vdW-DF2 run on atomic Cl adsorbed on Mo(110), with half a layer of O in threefold hollows (2×1), surface coverage 0.89 /nm² finished: minimum Cl-Mo distance between adsorbate Cl and surface Mo = 2.55 Å